ordered Al0.5In0.5Bi2Se4 in P2/m
functional: DFT-HSE06
remark: doubtful: it includes the strain energy of another functional's geometry
excess enthalpy over a mechanical mixture of Pbam InBi2Se4 and Pbam AlBi2Se4: 11.48 meV/atom